Computed values

Ti2NbAl5 in I4/mmm / r2SCAN meta-GGA / density of states within about 0.4 eV of the Fermi level 0.547 states/eV per atom
Y4Ni2Ru2Ga in Cm / HSEsol / density of states within about 0.4 eV of the Fermi level 0.504 states/eV per atom
Ba₈Pd₃P in R3̄m, No. 166 / DFT (PBEsol) / density of states within about 0.4 eV of the Fermi level 0.795 states/eV per atom
YRuZn2 in I4/mmm / OFR2 / density of states within about 0.4 eV of the Fermi level 0.379 states/eV per atom
CuTiGe in I4/mmm, No. 139 / HSE06 hybrid DFT / density of states within about 0.4 eV of the Fermi level 0.282 states/eV per atom
Ta₄Nb₂C₅ in C2/m, No. 12 / DFT-LDA / density of states within about 0.4 eV of the Fermi level 0.346 states/eV per atom
Ag₆Al₅ in Cm, No. 8 / DFT (PBEsol) / density of states within about 0.4 eV of the Fermi level 0.319 states/eV per atom
ScZrTiAl in P4/nmm, No. 129, neutral Zr vacancy, 32-atom cell / OFR2 / density of states within about 0.4 eV of the Fermi level 1.127 states/eV per atom